DFT results

Task: estimate the DFT (LDA) result for a (112̄0) surface slab of GeTe (about 13 Å thick, with Pb for the outermost Ge).
Answer: EA 3.9 eV

Task: estimate the DFT-PBE result for a neutral titanium monovacancy in rutile (TiO₂) (24-atom cell, O-rich).
Answer: E_form 5.3 eV

Task: estimate the DFT-PBEsol result for a (110) surface slab of Sn (about 10 Å thick, with Si for the outermost Sn).
Answer: mean NN distance 2.775 angstrom, thickness excluding van der Waals radii 7.447 angstrom and substituent–host nearest-neighbor distance in the film 2.694 angstrom

Q: What does r2SCAN+SOC give for arsenic incorporated on the silicon sublattice in WGeSi in I4mm, #107 (1 in 9) (remark: doubtful: it includes the strain energy of another functional's geometry)?
A: The substitution energy E_sub is 1.0 eV.

Task: estimate the revTPSS result for neutral interstitial phosphorus in InAlAsP in P3m1, #156 (36-atom cell) (remark: doubtful: the moment doesn't fit the electron count, so bands are partly filled on this k-mesh).
Answer: total spin moment per cell 0.753 Bohr magnetons and largest on-site spin moment 0.148 Bohr magnetons

Q: What does vdW-DF give for the (11-20) surface of ferroelectric LiTaO3 in R3c (10.4 Å film) (remark: doubtful: it includes the strain energy of another functional's geometry)?
A: The E_surf is 1.2 J m-2.

Task: estimate the optB88-vdW result for Hf₂CN in P3̄m1, #164.
Answer: mean density of states in a window of roughly ±0.4 eV centred on EF 0.296 states/eV per atom

Task: estimate the DFT-PBE result for a (110) surface slab of GaAs (about 10 Å thick, with Sb for the outermost As).
Answer: VBM depth below vacuum 4.5 eV

Q: What does DFT-PBEsol give for NiAl3 in Pnma (remark: doubtful: it includes the strain energy of another functional's geometry)?
A: The heat of formation is -0.4 eV atom⁻¹.
When NiAl3 (Pnma) is measured, the formation enthalpy is -36 kcal/mol, or -0.39 eV/atom (orthorhombic, 298 K).

Task: estimate the DFT (LDA) result for a two-dimensional (2D) nanosheet of TiSnTaS₆ in R3, #146 (1 layer).
Answer: mean density of states in a window of roughly ±0.2 eV centred on EF 0.203 states/eV per atom

Q: What does PBE+D3(BJ) give for WMo₃SSe₇ in Cm, #8?
A: The calculated energy band gap is 0.8 eV.

Q: What does DFT-PBE give for the (11-20) surface of HfMoCN in P3m1 (7.4 Å film)?
A: The calculated energy band gap is 0.0 eV.

Q: What does DFT (LDA) give for the (0 0 1) face of scheelite-type NaO₄I in I4₁/a, #88 (8.5 Å film)?
A: The calculated smallest valence-to-conduction band gap at the same k-point is 2.078 eV.

Task: estimate the DFT-r2SCAN result for bismuth incorporated on the manganese sublattice in Rb₂MnS₂ in Ibam, #72 (1 in 6) (remark: not the ground state).
Answer: lattice parameter a 6.997 angstrom, unit-cell parameter b 13.37 angstrom, lattice parameter c 6.663 angstrom, avg. dopant–NN distance (4 neighbors) 2.836 angstrom and per-atom volume change ΔV/V0 3.907 %

Q: What does DFT-r2SCAN give for a two-dimensional (2D) nanosheet of Bi₂SSeTe in R3m, #160 (3 layers) (remark: doubtful)?
A: The EA is 5.7 eV.

Task: estimate the optB88-vdW result for Cs₄Bi₃Cl₃ in Cm, #8 (remark: doubtful).
Answer: mean density of states in a window of roughly ±0.4 eV centred on EF 0.554 states/eV per atom

Q: What does DFT-PBEsol give for the (010) surface of In2AlSb2As in Imm2 (19.9 Å film)?
A: The mean NN distance is 2.622 angstrom, the film thickness (nucleus to nucleus) is 18.09 angstrom and the shortest nearest-neighbor distance is 2.538 angstrom.

Task: estimate the r2SCAN+D3(BJ) result for HfTaSe3Te in Pm.
Answer: mean density of states in a window of roughly ±0.4 eV centred on EF 0.398 states/eV per atom

Q: What does DFT-PBE give for the (110) surface of Cu2InAl3 in Fmm2 (6.6 Å film)?
A: The mean NN distance is 2.568 angstrom, the film thickness (nucleus to nucleus) is 5.248 angstrom and the shortest nearest-neighbor distance is 2.485 angstrom.

Task: estimate the PET-OMat-S+D3(BJ) (machine-learned potential) result for BiSbSe₃ in R3m, #160.
Answer: heat of formation -0.3 eV atom⁻¹

Q: What does DFT-PBE give for ScAuGe in P6₃mc, #186 (remark: doubtful)?
A: The mean density of states in a window of roughly ±0.4 eV centred on EF is 0.232 states/eV per atom.

Q: What does DFT-PBEsol give for Ag₆AsPS₈ in Pm, #6?
A: The conduction-band effective mass is 0.16 m_0.

Q: What does AM05 give for the (112̄0) face of Ge₃SSeTe in P3m1, #156 (5.9 Å film)?
A: The calculated energy band gap is 0.6 eV.

Q: What does DFT-PBE give for Zn substituting for Ni in PtNiGe in I-4m2 (20% Zn)?
A: The lattice parameter a is 3.794 angstrom, the lattice parameter c is 6.598 angstrom, the avg. dopant–NN distance (8 neighbors) is 2.648 angstrom and the per-atom volume change ΔV/V0 is 2.220 %.